First-principles data

gas-phase EI fragmentation pathway GeH2(OH) + e⁻ → GeH(OH) + H⁺ + 2e⁻ by CCSD(T)//ωB97X-D3(BJ) (remark: not checked against measurements) → Eth (thermochemical, 0 K) 15.38 eV
Si(111) with a full top-site Cl termination (one Cl per top Si atom) after adsorbing 5.2 Cl per nm², reaction HCl(g) → Cl(surface) + 1/2 H2(g), 1.15 nm² surface cell by r2SCAN+rVV10 (remark: this method missed its lab check on metals; a rebuilt layer, which a real surface needn't reach) → mean energy change of the reaction on going from zero to this coverage -0.19 eV
Lu-doped wurtzite GaN with Lu on 16.7% of cation sites, film orientation (0001), biaxial strain 0%, one Ga40Lu8N48 SQS, switching path: uniform, via layered hexagonal by HSE06 on r2SCAN+rVV10 geometries → calculated electronic band gap (at the transition state) 2.91 eV
Cl/TiN(100) with 5.6 Cl atoms nm⁻² adsorbed on the originally clean surface, removal of one surface atom as TiCl4(g), 0.71 nm² surface cell by r2SCAN+rVV10 (remark: not checked against measurements; an upper bound) → energy cost of removal at the easiest site found, with any ligands abstracted from the surface 5.19 eV
bare Cu(111), ordered monolayer of the thiol C6H5F9S (R-SH → RS* + ½ H2, R = 1H,1H,2H,2H-perfluorohexyl), 3.04 molecules per nm², 1 per cell by r2SCAN+rVV10 on rev-vdW-DF2 geometries (remark: not checked against measurements) → work function of the surface without the monolayer 4.94 eV
wurtzite GaN with Mg on 33.3% of the cation sites and Ta on 16.7% of the cation sites, stress-free, one quasi-random Ga24Mg16Ta8N48 cell by HSE06 on r2SCAN+rVV10 geometries (remark: this method missed its lab check) → calculated electronic band gap (counting any defect levels) 2.66 eV
SiHF on the Mo/Si-terminated (110) surface of tetragonal MoSi2 by optB88-vdW//rev-vdW-DF2 (remark: the same calculation in rev-vdW-DF2 missed its lab check) → formation energy relative to HF(g), SiH4(g) and H2(g) -2.01 eV
gas-phase dissociation VO(OMe)⁻ → V(OMe) + O⁻ by ωB97M-V//ωB97X-D3(BJ) (remark: not checked against measurements; unsure, as CCSD(T) disagrees) → ΔE_diss(0 K) 6.11 eV
CO adsorbate on the Al/Ir-terminated IrAl(110) facet by r2SCAN+rVV10//rev-vdW-DF2 (remark: the same calculation in rev-vdW-DF2 missed its lab check) → adsorption energy ΔE_ads (exothermic negative) -2.42 eV, formation energy relative to CH4(g), H2O(g) and H2(g) 0.65 eV
an isolated pair of neutral P and Xe atoms, lowest electronic state found, the interaction energy over the bare nuclei's repulsion by scalar-relativistic r2SCAN (remark: not checked against measurements) → screening function χ at an internuclear separation of 0.6 Å 0.0456, screening function χ at an internuclear separation of 0.7 Å 0.0324, screening function χ at an internuclear separation of 0.8 Å 0.0234, screening function χ at an internuclear separation of 0.9 Å 0.0175, screening function χ at an internuclear separation of 1 Å 0.0135, screening function χ at an internuclear separation of 1.1 Å 0.0104
α-quartz SiO2(0001) with 9.7 geminal silanols per nm², ordered monolayer of the aminosilane C6H17NSi (O-H* + R-SiMe2(NMe2) → O-SiMe2R* + HNMe2, R = ethyl), 1.95 molecules per nm², 2 per cell by rev-vdW-DF2 → mean number of surface anchoring bonds 1 per molecule, average Si–O bond length (molecule–surface) 1.70 Å
near-interface As dangling bond back-bonded to three Ga atoms in HfO2/GaAs(110), 1.2 Å into the GaAs from interface 2, the lower (110) face of GaAs against HfO2, total charge 0, reaction: As• + H2 → As-H + H by HISS + transition-state theory with a kT/h prefactor (remark: one path at one site in one model; the dangling bond's spin starts on another atom; the released atom ends up bonded, not free; not checked against measurements) → order of magnitude, log10(k/s⁻¹), of the forward rate with zero-point vibrational energy correction at 125 °C 2.4, order of magnitude, log10(k/s⁻¹), of the forward rate with zero-point vibrational energy correction at 400 °C 6.9, base-10 logarithm of the reverse rate constant (s⁻¹) including zero-point energy at 125 °C 0.8, base-10 logarithm of the reverse rate constant (s⁻¹) including zero-point energy at 400 °C 6.0
the second intermediate in the aqueous cleavage of the Si-N bond of Si(NH2)2F-NHSiH3 (a cluster model of silicon nitride) by OH⁻, 1 further explicit water, etchant at 1 mol/L, associative path; at this point: adduct by B3LYP-D4/C-PCM → internuclear distance of the scissile Si–N bond to the leaving group 2.122 Å, new Si–O bond length 1.665 Å, angle of the new bond relative to the bond to the leaving group 88 °
water attack on Ge(SiH3)3–H (molecular model of SiGe) with Ge–H bond scission in the aqueous phase, neat H₂O, direct path not via an adduct, 3 added explicit H₂O by r2SCAN-D4/SMD//B3LYP-D4 (remark: this method missed its lab check; ωB97M-V's barriers for Ge and SiGe are far above those from measured etch rates) → Gibbs free energy of activation ΔG‡ at 25 °C for the greatest climb from the reactants or any previously reached minimum 181.5 kJ/mol, common logarithm of the transition-state theory (TST) rate per bond per second in pure water at 25 °C -19.0
interstitial O atom in a stack of amorphous SiO2 between two Ru(0001) electrodes, with 1.1 excess O atoms per nm², 5.8 Å from the electrode's outermost atomic layer at interface 1, in the amorphous SiO2, 10.5×10¹³ cm⁻² by LAK (remark: one site in one model) → equilibrium defect charge state at the electrode's Fermi level -1 e, electron transfer to the electrode from the defect (QTAIM/Bader), number of electrons -0.54, net Bader charge of the O atom -0.90 e
beta-Ga2O3, Sb-for-Ga substitution, charge +2, on the Ga site with 6 O at 1.94 to 2.07 Å, atom: Ga with 6 O at 1.90 to 2.18 Å, 3.1 Å from the defect by r2SCAN meta-GGA → ground-state partial charge on gallium from Bader analysis 2.00 e, defect-induced change in the Bader charge on gallium 0.00 e
gas-phase dissociative electron attachment e⁻ + Si(OH)(OMe)2 → Si(OH)(OMe) + OCH3⁻ by ωB97M-V//ωB97X-D3(BJ) (remark: not checked against measurements) → Eth (thermochemical, 0 K) 1.15 eV
one Hf atom on free-standing monolayer 1H-MoSe2 with one Mo vacancy, where it lands, in a periodic sheet of 80 atoms by HSE06+rVV10 on r2SCAN+rVV10 geometries → E_HOMO − E_vac (atom side) -4.63 eV, E_LUMO − E_vac (atom side) -4.06 eV
a-Al2O3 (7.2 OH/nm²), MoO2Cl2 adsorbed on a full inhibitor layer of butylphosphonic acid (bound by BuPO3H2 + OH* → PC4H10O3* + H2O; 5.4 per nm²), 1.11 nm² supercell by r2SCAN+rVV10 (remark: not checked against measurements; one patch of a glass that a learned potential made; the reference layer relaxed to a lower form; the slab has a lower form) → non-dissociative adsorption energy (negative if bound) -0.44 eV
cyclo[CCH(O)CH2CH2CCHCH2CH](ads) on Ru(0001) by r2SCAN+rVV10//rev-vdW-DF2 (remark: the same calculation in rev-vdW-DF2 missed its lab check) → formation energy relative to H2O(g), CH4(g) and H2(g) 8.00 eV
Cu3Al [Pmmn], Al vacancy, with the a axis shorter than b by RPBE + dilute-defect thermodynamics (remark: not checked against measurements) → effective E_f of the defect in stoichiometric material at low T 1.31 eV
an O vacancy near the interface of amorphous HfO2 on amorphous InGa3Zn2O8, 2.6 Å into the amorphous InGa3Zn2O8 from interface 2, at a site bonded to 1 Ga + 1 In + 1 Zn by HSE06 hybrid DFT (remark: one site in one model; not converged with the cell's size; a lower structure may be missing; this method missed its lab check) → defect effective U parameter centered on charge state +1 -1.21 eV
short-circuited capacitor of tetragonal P4mm BaTiO3(001) with TiC(001) electrodes, 16 cation planes thick, ending in TiO2 below and BaO above, rock-salt TiC strained to fit the film, abrupt single-domain model by PBEsol on r2SCAN+rVV10 geometries (remark: not checked against measurements; the electrode is strained by up to 8.2%; a band edge may be pinned at the Fermi level; sensitive to the k-mesh; carriers spilled into the film in r2SCAN+rVV10, so barriers and fields reflect a pinned band edge, not the interface; such voltages were far off in lab checks, mostly with the wrong sign) → built-in voltage Vbi (top minus bottom electron barrier, D = 0) -0.24 V
gaseous Ta(SH), name: (sulfanyl)tantalum by ωB97M-V//ωB97X-D3(BJ) → Ta 5d AO contribution to the excess-electron MO (optimized anion) 97 %, √⟨r²⟩ of the excess-electron orbital at the anion's equilibrium structure 1.5 Å